a-SiO2 slab with 4.1 surface OH per nm², MoCl5 adsorbed on a full inhibitor layer of butyltrihydroxysilane (bound by Si(nBu)(OH)3 + H* → SiC4H11O2* + H2O; 2.8 per nm²), simulation cell cross-section 1.45 nm² by r2SCAN+rVV10 (remark: one patch of a glass that a learned potential made; the slab has a lower form) -> shortest distance from the molecule's Mo to an inhibitor's O 2.22 Å, height of the precursor Mo atom above the topmost heavy atom of the undisturbed layer -0.2 Å, net Bader charge on the adsorbed molecule -0.10 e